Within HISS, a V_O centre in the near-interface region of the SiO2/4H-SiC(1-100) system (within a-SiO2, 0.4 Å beyond interface 1, first shell of 2 Si) (remark: one site in one model; its rebonding leaves an atom further out short of a bond; involves a charge that breaks a bond of the interface's own; the same calculation in HSE06 missed its lab check) is found to have a thermodynamic transition level ε(0/-1) relative to the 4H-SiC valence band maximum of 2.94 eV.